DD-RSH-CAM gives a N interstitial defect (N_i) in Cd1 Mg3 Te4 (space group P-43m) (ordered phase of the alloy) a nearest-neighbour N–Te distance, charge state +2 of 1.94 Å, a nearest-neighbour N–Te distance, charge state +1 of 1.93 Å, a nearest-neighbour N–Mg distance, charge state 0 of 2.02 Å, a nearest-neighbour N–Mg distance, charge state -1 of 2.01 Å, a nearest-neighbour N–Mg distance, charge state -2 of 2.04 Å and a nearest-neighbour N–Mg distance, charge state -3 of 1.94 Å.